Within r2SCAN, HfRuPt2 (space group P4/mmm) is found to have a real part of the relative permittivity at 633 nm of 7.3 and an Im(ε) at 633 nm of 19.
Within r2SCAN, Zr4In2BN (space group P-3m1) is found to have a real part of the relative permittivity at 633 nm of 0.97 and an Im(ε) at 633 nm of 22.
TiNb2Sn (space group P42/mmc) was studied in r2SCAN, where its real part of the relative permittivity at 633 nm equals -2.3 and its Im(ε) at 633 nm equals 24.
Within r2SCAN, Cu7Ag (space group Cmmm) is found to have a real part of the relative permittivity at 633 nm of -11 and an Im(ε) at 633 nm of 7.7.
Within r2SCAN, Y4MgCu3 (space group Pmmm) is found to have a real part of the relative permittivity at 633 nm of -1.9 and an Im(ε) at 633 nm of 11.
Pd7P2Te (space group I4/mmm) was studied in r2SCAN, where its real part of the relative permittivity at 633 nm equals -2.3 and its Im(ε) at 633 nm equals 12.
Within r2SCAN, ordered In0.375Ga0.625 (space group P4/mmm) is found to have a real part of the relative permittivity at 633 nm of -52 and an Im(ε) at 633 nm of 14.
TiPt7Si2 (space group I4/mmm) was studied in r2SCAN, where its real part of the relative permittivity at 633 nm equals 6.2 and its Im(ε) at 633 nm equals 36.